DFT results

1. LuScCu2O2Se2 (space group P4mm), neutral Lu vacancy, 32-atom cell, from the pure elements: HSE06 (remark: doubtful: it includes the strain energy of another functional's geometry) defect formation energy 9.0 eV
2. Nb4AsP3 (space group Pc), neutral P vacancy (site 2 of 3), 32-atom cell, from the pure elements: optPBE-vdW (remark: doubtful: it includes the strain energy of another functional's geometry) defect formation energy 4.2 eV
3. Ag₄CuIn (space group Cm, No. 8), neutral Hᵢ, 36-atom supercell, elemental reference states: OFR2 (remark: doubtful: it includes the strain energy of another functional's geometry) defect formation energy 0.3 eV
4. Ta₅W (space group Cmmm, No. 65), neutral Va_W, tantalum-rich, 24 atoms/cell: HSE06 (remark: doubtful: it includes the strain energy of another functional's geometry) defect formation energy 3.3 eV